1. BiSbTe3 (P2/m, No. 10), vanadium dopant on a Bi site, an ordered alloy, in the growth that favours it most, with chemical potentials relative to the elements of -1.22 eV for V and -0.34 eV for Bi: r2SCAN+rVV10 with HSE06 band edges (remark: an unsure finite-size correction; the defect may not keep this charge in a larger cell; not checked against measurements) formation energy E_f of the defect with charge +1 for a Fermi level at the top of the valence band 0.81 eV
2. amorphous mixed oxide of indium, gallium and zinc in the atomic proportions 5:1:6, O atom (bonded to 1 In, 1 Ga and 2 Zn; 3.72 Å from the defect) at an O vacancy with one H 2.7 Å away (charge -1; as H on metal; the missing O was bonded to 2 In and 2 Zn; the metals nearest to the vacant site are In at 1.7 Å, Zn at 1.9 Å, In at 2.0 Å, Zn at 2.7 Å and Ga at 3.6 Å): HSE06 on r2SCAN geometries (remark: such values missed their lab check; a learned potential made the glass; it may ionize in a larger cell; metals trap two of the electrons, and in HSE06 such forms are almost never as stable as charge +1) ¹⁷O C_Q -3.30 MHz
3. AlI adsorbed on the Al-terminated NiAl(100) surface: detailed balance with unit sticking on RPBE//rev-vdW-DF2 (remark: the same calculation in rev-vdW-DF2 missed its lab check on binding energies) log10(kd/s⁻¹) for desorption at 200 °C -10.0, log10(kd/s⁻¹) for desorption at 300 °C -5.5, log10(kd/s⁻¹) for desorption at 400 °C -2.3
4. adsorbate-free Cu(111) surface, ordered monolayer of the phosphonic acid C10H6F17O3P (R-PO(OH)2 → RPO3H* + ½ H2, R = 1H,1H,2H,2H-perfluorodecyl): rev-vdW-DF2 (remark: not checked against measurements; a small difference, which magnifies errors) reaction energy per additional molecule as coverage goes from 2.60 to 3.04 nm⁻² (negative if favourable) -3.8 eV
5. wurtzite gallium nitride, As–Fe complex (As_N–Fe_Ga), charge +2, spin 5/2, about Cs symmetry, nucleus: Ga with 4 N at 1.93 to 1.96 Å, 3.27 Å from the atom with the most spin, mean of 4 alike: PBEsol on HSE06 geometries (remark: a state with opposed spins is lower; not HSE06's ground state; not a gapped ground state in this method) ⁶⁹Ga nuclear quadrupole coupling eQV_zz/h -7.36 MHz, Voronoi spin population of the atom 0.015 electrons
6. Si_3≡Si• defect near the interface of SiO2 on Si-strained Si0.75Ge0.25(001), 0.8 Å into the Si0.75Ge0.25 from interface 2, total charge +1, reaction: Si-H → H in one of that atom's back bonds: HISS + transition-state theory with a kT/h prefactor (remark: one path at one site in one model; the products have a lower arrangement; the same calculation in HSE06 missed its lab check) zero-point-corrected log10 of the reverse reaction rate in s⁻¹ at 125 °C 9.6, zero-point-corrected log10 of the reverse reaction rate in s⁻¹ at 400 °C 11.2
7. monoclinic ZrO2 (P21/c), Si on Zr's site, neutral, Si relaxed off the site, averaged over directions: PBEsol (partly with r2SCAN force constants) + T-matrix and Boltzmann transport (remark: the same calculation in r2SCAN missed its lab check; the host's anharmonic force constants fit less well than usual) n_defect for a 10% reduction in κL at room temperature 3.5e+19 per cm³, n_defect for a 50% reduction in κL at room temperature 5.4e+20 per cm³
8. one additional Ag atom in an amorphous SiO2 network carrying one OH group per six Si atoms, charge -1, Fermi level at mid-gap, mean over cells' lowest sites: DD-PBE0 on r2SCAN geometries (remark: not checked against measurements; the glass is a bond-switching model) insertion energy relative to an isolated Ag atom 2.07 eV
9. amorphous In-Ga-Zn oxide (In:Ga:Zn = 1:1:2), O atom (bonded to 2 In and 2 Zn at 1.90 to 2.29 Å), defect-free, quenched sample 8: DFT (r2SCAN) (remark: such values missed their lab check; a learned potential made the glass) ¹⁷O C_Q 2.08 MHz, EFG tensor asymmetry 0.48
10. α-alumina, C–Cu complex (C_O–Cu_i), charge +1, spin 1, about C1 symmetry, nucleus: O with 4 Al at 1.84 to 2.03 Å, 2.58 Å from the atom with the most spin: r2SCAN on HSE06 geometries quadrupolar coupling constant χ of oxygen-17 2.33 MHz, Voronoi spin population of the atom 0.053 electrons
11. zinc blende gallium phosphide, S–vacancy complex (S_P–Vac_Ga), charge -1, spin 1/2, about Cs symmetry, nucleus: S with 3 Ga at 2.34 to 2.35 Å, part of the defect, 3.77 Å from the atom with the most spin: DD-PBE0 on HSE06 geometries (remark: the isotropic part lacks core polarization) ³³S hfcc a_iso -0.91 MHz, dipolar part T of the ³³S hyperfine tensor (A∥ = A_iso + 2T) 0.36 MHz
12. (-111) face of monoclinic-phase HfO2 hydroxylated to 2.3 terminal and 2.3 bridging OH nm⁻² with 2.3 coadsorbed H2O nm⁻², surface Hf atom (bonded to 7 O, and to F of the adsorbate; 2.4 Å below the adsorbate-free surface's top heavy atom) beside reacted F2 (split into 2 × F (on Hf)), coverage 0.76 per nm²: r2SCAN ΔSCF on r2SCAN+rVV10 geometries (remark: its lab check passed, but had no case like this; other products may be lower; less sure for a transition metal in a compound) ΔBE(Hf 4f7/2) vs. the substrate peak 0.29 eV, initial-state contribution to the Hf 4f7/2 core-level shift relative to the substrate peak 0.18 eV, Hf 4f7/2 final-state shift vs. the substrate line 0.11 eV
13. a single Pb adatom on Pt(111): transition-state theory on PBEsol with r2SCAN+rVV10's prefactor (remark: the same calculation in r2SCAN+rVV10 missed its lab check on barriers) hop frequency per pathway in the easiest direction at 25 °C 6.4e+09 s⁻¹, hop frequency per pathway in the easiest direction at 100 °C 1.8e+10 s⁻¹
14. Ta2C (P-3m1), Mg migration by the interstitial mechanism: optB86b-vdW on r2SCAN geometries (remark: not checked against measurements) migration barrier within the (001) plane 3.09 eV, upper-bound activation energy for migration in three dimensions 4.44 eV, solution energy at the highest saddle point, relative to bulk Mg 10.02 eV
15. a-Ga-Zn-O (cation ratio Ga:Zn = 1:5), O atom (bonded to 1 Ga and 2 Zn at 1.81 to 1.98 Å), defect-free, quenched sample 6: DFT (r2SCAN) (remark: such values missed their lab check; a learned potential made the glass) ¹⁷O C_Q 3.90 MHz, EFG tensor asymmetry 0.18
16. NH2NH* → NH2N* + H* on Ir(100): rev-vdW-DF2 (remark: this method missed its lab check) activation energy from the adsorbed reactant 1.11 eV
17. HfO2/SiO2/Si0.75Ge0.25(001) (channel strained to Si), Si atom (bonded to 3 Si at 2.36 to 2.39 Å and 1 Ge at 2.48 Å; 3.7 Å from the defect's centre; 7.4 Å into the Si0.75Ge0.25 from the Si0.75Ge0.25/SiO2 interface at the channel's upper face) at a Si vacancy (charge -1; spin moment 1 μB; 7.3 Å into the Si0.75Ge0.25 from the Si0.75Ge0.25/SiO2 interface at the channel's upper face) in a stack: hybrid DFT (HSE06) (remark: one small model of the interface; the alloy is an ordered stand-in) q_IAO(Si) in the ground state 0.01 e
18. ruthenium (Ru) (P63/mmc, No. 194), pair of substitutional molybdenum (replacing ruthenium) and interstitial oxygen atoms, 96-site supercell, 1.89 Å apart, sharing no host neighbours, O beside 3 Ru: RPBE on rescaled r2SCAN geometries (remark: not checked against measurements) Eb (positive if bound) 0.324 eV
19. a-InGaZnO4 (cooling rate 3 K/ps), 11 O atoms (those within 4 Å of the defect) at an O vacancy (charge +2; the missing O was bonded to 2 In and 1 Ga; nearest metals Ga at 2.3 Å, In at 2.5 Å, Zn at 2.6 Å, In at 2.9 Å and Zn at 3.2 Å): DFT (r2SCAN) (remark: not checked against measurements; a learned potential made the glass; includes a lasting rearrangement of the glass; without the cell's charged background, about 0.2 eV higher per unit of positive charge) average initial-state O 1s BE shift vs. the same atoms in the defect-free cell 0.28 eV
20. 5-coordinated surface site of ScF3 (100), reaction Sc(NMe3)2* + 3 F* → Sc vacancy + ScF3(NMe3)2(g) at a top Sc atom (originally bonded to 5 F), 1.62 nm² cell: RPBE//r2SCAN+rVV10 (remark: not checked against measurements; a state may be metastable; includes a rearrangement of the surface; the vacancy's form may be peculiar to r2SCAN+rVV10) desorption energy of the etching product 1.12 eV
21. adsorbate-free In0.5Ga0.5As(110), etch step (*As)2(*Br)2InBr → the surface without it + InBr3(g) (InBr3 leaving; once the site has reacted with 3 Br2), 1.46 nm² cell: ωB97M-V//r2SCAN+rVV10 (remark: not checked against measurements; the alloy is an ordered stand-in; the products lie above the transition state; the saddle covers only part of the step) activation barrier 1.06 eV, largest cumulative energy rise from any state to a later one on the reaction and desorption pathway 1.46 eV
22. InAl3As4 (P-43m, No. 215), Cd dopant on an In site (Cd_In), an ordered alloy: DD-RSH-CAM (remark: may be too deep; this method missed its lab check) acceptor level (-/0) above Ev 0.37 eV, acceptor level (-/0) below Ec 1.89 eV
23. amorphous In-Ga-Zn oxide (In:Ga:Zn = 2:1:3), Zn atom (bonded to 4 O; to 5 O without the defect; 2.41 Å from the defect) at an O vacancy (charge 0; the missing O was bonded to 3 In and 1 Zn; nearest metals In at 2.2 Å, In at 2.3 Å, Zn at 2.4 Å, Zn at 3.2 Å and Zn at 3.2 Å): HSE06 on r2SCAN geometries (remark: such values missed their lab check; a learned potential made the glass; it may ionize in a larger cell; includes a lasting rearrangement of the glass) nuclear quadrupole coupling constant C_Q of ⁶⁷Zn 20.1 MHz
24. aqueous cleavage of the Si-O bond of Si-OH at a corner of the cage Si4O6, whose other corners bear H (a cluster model of SiO2) by HF2⁻, 3 further explicit waters, etchant at 1 mol/L, associative path: ωB97M-V/SMD//B3LYP-D4 (remark: this method missed its lab check) gas-phase electronic contribution to the activation free energy at 25 °C -33.4 kJ/mol, continuum solvation component of the Gibbs free energy barrier at 25 °C 60.9 kJ/mol, ZPE part of the Gibbs barrier (25 °C) 0.0 kJ/mol, ΔH_therm contribution to ΔG‡(25 °C) -1.7 kJ/mol, entropy term (-TΔS) of the free energy barrier at 25 °C 3.3 kJ/mol
25. free-standing wurtzite (P6_3mc) ZnO(0001) slab with 6 cation layers, 2×2 cell, with 1 × (OH⁻ added on the positive face and H⁺ added on the negative face) per 36 Å² cell: r2SCAN on r2SCAN+rVV10 geometries (remark: not checked against measurements; unsure, as the film's gap is nearly or fully closed in r2SCAN+rVV10; includes the effect of the field from its faces' net charge; the bare film is only metastable) H2O adsorption energy per pair of charges placed on the faces, relative to the clean slab (negative if exothermic) -3.607 eV
26. the product complex of the gas-phase abstraction Ta(CH3)3Cl2 + NH2 → Ta(CH2)(CH3)2Cl2 + NH3, doublet: PBE0-D3(BJ)//ωB97X-D3(BJ) (remark: not checked against measurements) enthalpy at 298 K with respect to the infinitely separated reactants -82.1 kJ/mol
27. bare tungsten (110) substrate, band of the bend of CH bonded to two C and three W (mixed with the bend of CH bonded to two C and W; the highest in wavenumber of 3 such; one mode per cell) at the reacting site after the step RuCp2 → Ru(C5H5)* + C5H5*, 1.1 nm² cell: r2SCAN+rVV10 (remark: not checked against measurements; the product may have lower forms) IR intensity per cell with the field normal to the surface 0.0 km/mol
28. grain boundary diffusion of Ru along the Σ5 (310)[001] symmetric tilt grain boundary in fcc Rh: DFT-PBEsol (remark: the same calculation in r2SCAN missed its lab check; may depend on the cell's width) Em(Ru_i) along [1-30], interstitial or interstitialcy 0.49 eV
29. C-type yttrium oxide, Fe dopant on an Y site (Fe_Y), charge 0, spin 5/2, on the Y site with 6 O at a mean 2.28 Å, about S6 symmetry, nucleus: Y with 6 O at 2.25 to 2.32 Å, 3.44 Å from the atom with the most spin, mean of 6 alike: hybrid DFT (HSE06) (remark: hardly checked against measurements for such a metal; the isotropic part lacks core polarization) ⁸⁹Y hyperfine A-tensor eigenvalue of smallest magnitude -0.43 MHz, intermediate-magnitude principal value of the ⁸⁹Y hyperfine tensor -0.51 MHz, ⁸⁹Y HFC principal value (largest in magnitude) -0.83 MHz
30. adsorbate-free GaSb(110), etch step *GaBr + HBr(g) → *GaBr-Br + H (on 1 Sb), where Br is shared with Ga (HBr splitting its H-Br bond; once the site has reacted with 1 HBr), 1.58 nm² cell: transition-state theory on rev-vdW-DF2//r2SCAN+rVV10 (remark: not checked against measurements; a barrierless path may exist; a higher saddle may lie on the way; the molecule first splits at other atoms; the saddle covers only a later part of the step) log₁₀ of the barrier-crossing rate (s⁻¹ per free site) from the gas phase at 600 °C and 1 Torr 4.0, log10 rate constant for passage from the start of the path through the transition state (s⁻¹, T = 25 °C) -0.1, log10 rate constant for passage from the start of the path through the transition state (s⁻¹, T = 250 °C) 5.4, log10 rate constant for passage from the start of the path through the transition state (s⁻¹, T = 600 °C) 8.3
31. aqueous conversion of [Pb(C4H3O6)(H2O)]⁻ (distorted seesaw, singlet, ligand bound by 1 alcohol O, 1 alcohol OH and 1 carboxyl O, protonated at coordinated alcohol O) to [Pb(C4H4O6)(OH)]⁻ (trigonal pyramidal, singlet, ligand bound by 2 carboxyl O, protonated at alcohol O ×2), balanced by liquid water; ligand, in any protonation state: L-tartrate: r2SCAN-D4/SMD//B3LYP-D4 with no outer waters (remark: not checked against measurements) standard free energy change ΔG° at 25 °C 15.8 kJ/mol
32. reaction AlI3* → AlI2* + I* on Al-terminated γ-TiAl(110) precovered with 3.7 CH3CH(CH3)O per nm², 1.37 nm² cell: rev-vdW-DF2 (remark: the saddle has no imaginary mode on a rigid slab; the layer rearranges into a higher form than its reference, and a lower one may exist; the search may have missed a lower arrangement of the layer; the barrier may be too low, as DFT didn't follow the whole path; an earlier saddle may be higher) stretched Al-I bond length in the TS geometry (bond breaking) 4.23 angstrom, net adsorbate charge at the transition state from Bader analysis -1.68 e, ΔZPE‡ (forward) -0.01 eV